{"compound": "amorphous SiO2 with 4.1 OH per nm²", "system": "reaction [C2H3O2]* + Ru(EtCp)(dmpd) → dmpd* + [C2H3O2]Ru(EtCp)* (Ru(EtCp)(dmpd) = (2,4-dimethylpentadienyl)(ethylcyclopentadienyl)ruthenium) at a full inhibitor layer of acetic acid (bound by AcOH + OH* → C2H3O2* + H2O; 3.4 per nm²), 1.45 nm² cell", "method": "r²SCAN+rVV10", "remark": "not checked against measurements; a higher saddle may lie on the way; crowded by its periodic images; from a constrained structure, not a true saddle; one patch of a glass that a learned potential made; the slab has a lower form", "E_a from the adsorbed state [eV]": 3.01}
{"compound": "amorphous Al2O3 with 7.2 OH/nm²", "system": "reaction O-H* + Ru(EtCp)(NC4H4) → O-Ru(EtCp)* + pyrrole (Ru(EtCp)(NC4H4) = (ethylcyclopentadienyl)(pyrrolyl)ruthenium), in-plane cell area 1.11 nm²", "method": "optB88-vdW//r²SCAN+rVV10", "remark": "r2SCAN+rVV10 missed its lab check on barriers; a lower path may exist; one patch of a glass that a learned potential made; the slab has a lower form", "E_a from the adsorbed state [eV]": 1.71, "transition-state energy relative to the separated reactants [eV]": -0.47}
{"compound": "Ge(111), with one H on each top Ge atom", "system": "etch step (*Ge)3GeH + H2O(g) + NH3(g) → (*Ge)3Ge(OH) + H2(g) + NH3(g) (H2O replacing H, with NH3 as the proton's relay), 1.25 nm² cell", "method": "rev-vdW-DF2//r²SCAN+rVV10", "remark": "r2SCAN+rVV10 missed its lab check on barriers", "energy barrier from the adsorbed reactants to the transition state [eV]": 1.22, "transition-state energy relative to the separated reactants [eV]": 0.68, "reverse barrier from the adsorbed products [eV]": 1.01}
{"compound": "MgF2(110)", "system": "ligand transfer F* + BCl3 → Cl* + BFCl2, which hands Cl to a top Mg atom (originally bonded to 5 F), 1.58 nm² cell", "method": "HSE06-D3(BJ)//r²SCAN+rVV10", "remark": "r2SCAN+rVV10 missed its lab check on barriers; no saddle was found; the ligand ends on another atom", "intrinsic activation energy (relative to the adsorbed reactant) [eV]": 0.56}
{"compound": "p(2×2) asymmetric-dimer reconstruction of bare Si(100)", "system": "etch step (*Si)2(*SiBr)SiBr → the surface without it + SiBr2(g) (SiBr2 leaving, with its neighbour's Br; once the site has reacted with 1 Br2), 1.18 nm² slab cell", "method": "RPBE//r²SCAN+rVV10", "remark": "r2SCAN+rVV10 missed its lab check on barriers; a higher saddle may lie on the way; for the first to leave a perfect terrace; it's only for a move to another site; the saddle covers only part of the step; the saddle may be that of another motion", "forward activation energy [eV]": 2.73, "reverse barrier from the adsorbed products [eV]": 0.38, "E_a,overall (largest rise from any state to a later one, incl. desorption) [eV]": 4.22}
{"compound": "amorphous Si3N4 with 4.3 NH2 and 4.3 NH per nm²", "system": "etch step (*N)3SiF + HF(g) + H2O(g) → (*N)2SiF2 + *NH + H2O(g) (HF breaking the Si-N back bond, with H2O as the proton's relay), Si site with initial d(Si–F) = 1.59 Å and d(Si–N) = 1.73, 1.76, 1.78 Å, 1.16 nm² supercell", "method": "HSE06-D3(BJ)//r²SCAN+rVV10", "remark": "r2SCAN+rVV10 missed its lab check on barriers; its edge-sharing tetrahedra may be unusually reactive; one patch of a glass that a learned potential made; one site of one small amorphous model; the surface is metastable, as it has a lower form", "intrinsic activation energy (relative to the adsorbed reactant) [eV]": 1.34, "transition-state energy relative to the separated reactants [eV]": -0.13}
{"compound": "otherwise clean Si(001)-2×1 with one C atom occupying the closest equivalent top site that is not bonded to the site", "system": "reaction BH2* → BH* + H* (decomposition of an adsorbed fragment; the group's H moves to a surface Si atom that is three or more bonds from its site, and its B atom bonds to a surface Si atom that is bonded to its site) at the two atoms of one dimer (Si-BH2 and Si-H), in-plane supercell area 2.36 nm²", "method": "HSE06-D3(BJ)//r²SCAN+rVV10", "remark": "r2SCAN+rVV10 missed its lab check on barriers; the reference surface relaxed to a lower form; the surface rearranged as it relaxed", "activation energy barrier (E_a) [eV]": 1.25, "reverse activation barrier E_a(rev) [eV]": 0.74}
{"compound": "AlN in non-crystalline form", "system": "reaction Al-N + NH3 → Al-NH2 + H-N of one molecule with one Al-N bond, one scissile bond of 2.06 Å picked for a low-energy TS, attacked Al centre bearing 5 N, departing N bearing 4 Al at 99°, 116° and 137° to the scissile bond", "method": "rev-vdW-DF2 on r²SCAN+rVV10 geometries", "remark": "barely checked against measurements; a learned potential made the glass; other bonds change too; probably about 0.2 eV too low, to judge by coupled cluster on molecules; the search is unsure in glasses with a metal; includes the molecule's move from another atom, where it may react more easily; next to no barrier is left with zero-point energy", "activation energy relative to the molecule's lowest-energy state next to the bond [eV]": 0.05}
{"compound": "amorphous TiO2 with 4.1 OH per nm²", "system": "reaction O-H* + TiCl4 → O-TiCl3* + HCl, 1.46 nm² cell", "method": "HSE06-D3(BJ)//r²SCAN+rVV10", "remark": "r2SCAN+rVV10 missed its lab check on barriers; a higher saddle may lie on the way; one patch of a glass that a learned potential made; the adsorbed molecule has a nearly broken bond", "E_a from the adsorbed state [eV]": 0.50}
{"compound": "clean GaN(10-10), strained by −3.0% in its plane", "system": "reaction NH3(g) → NH2* + H* (dissociative adsorption; NH2 goes to the Ga atom and H to the N atom) at two bonded surface atoms (bare Ga and bare N), 1.24 nm² cell", "method": "rev-vdW-DF2//r²SCAN+rVV10", "remark": "r2SCAN+rVV10 missed its lab check on barriers", "activation barrier from the adsorbed state [eV]": 0.92, "transition-state energy relative to the separated reactants [eV]": -0.69, "reverse activation barrier E_a(rev) [eV]": 1.65}
{"compound": "TiN(100) (clean surface)", "system": "reaction [C6H6N]* + Hf(NMe2)4 → NMe2* + [C6H6N]Hf(NMe2)3 (Hf(NMe2)4 = tetrakis(dimethylamido)hafnium) at a full inhibitor layer of aniline (bound by aniline → C6H6N* + ½ H2; 4.5 per nm²), in-plane cell area 1.78 nm²", "method": "r²SCAN+rVV10", "remark": "not checked against measurements; from a constrained structure, not a true saddle; its electronic state is in doubt", "E_a from the adsorbed state [eV]": 4.06}
{"compound": "bare C54-TiSi2(001)", "system": "reaction Ru(dmbd)(CO)3 → C9H9O3Ru* + H* (by C-H scission; Ru(dmbd)(CO)3 = tricarbonyl(2,3-dimethylbutadiene)ruthenium), 1.57 nm² cell", "method": "optB88-vdW//r²SCAN+rVV10", "remark": "r2SCAN+rVV10 missed its lab check on barriers; other bonds change too; the slab has a lower form", "E_a from the adsorbed state [eV]": 1.12, "transition-state energy relative to the separated reactants [eV]": -1.71}